Simulation summary

TaWS4 (P-6m2), neutral Ta-on-W antisite, 24-atom cell; r²SCAN+rVV10 (remark: doubtful); density of states within about 0.4 eV of the Fermi level: 0.419 states/eV per atom
orthorhombic ordered Hf0.25Zr0.75N (Imm2, #44), chlorine-on-nitrogen substitution (next to 2 Hf and 4 Zr), x_Cl = 6.25%; r2SCAN meta-GGA; density of states within about 0.4 eV of the Fermi level: 0.272 states/eV per atom